DFT results

We ran HISS on a Ge dangling bond (backed by three Ge) near the interface of nitrided GeO2 on Ge(001) (0.9 Å into the Ge from interface 2) (remark: one site in one model; the same calculation in HSE06 failed its lab check on Si and SiC) and found that its ε(0/-1) − E_VBM, Ge is 0.31 eV.